DFT results

hybrid DFT (HSE06) gives an interstitial Mo atom in galena (PbS) a shortest Mo–S bond length, q = +4 of 2.33 Å, a shortest Mo–S bond length, q = +3 of 2.42 Å, a shortest Mo–S bond length, q = +2 of 2.47 Å and a shortest Mo–S bond length, q = +1 of 2.48 Å.

hybrid DFT (HSE06) predicts that an interstitial Mo atom in 2H-WS2 has a shortest Mo–S bond length, q = +2 of 2.47 Å, a shortest Mo–S bond length, q = 0 of 2.27 Å and a shortest Mo–S bond length, q = -1 of 2.23 Å.